Calculated properties

In3Au [Fm-3m] by DFT (PBEsol) (remark: doubtful: the cell and its end members may not have kept one structure) → ΔE_mix vs. Im-3m Au and Im-3m In -15.37 meV/atom
InAu [Pm-3m] by PBEsol+SOC (remark: doubtful: it includes the strain energy of another functional's geometry) → ΔE_mix vs. Im-3m Au and Im-3m In -108.9 meV/atom